Computed values

RhHf7V7W5O48 [P1, no. 1] by HSE06 -> calculated energy band gap 3.51 eV
Cs12LiAg5BiTa5Te20Se4 [F222, no. 22] by r2SCAN+rVV10 -> calculated energy band gap 0.72 eV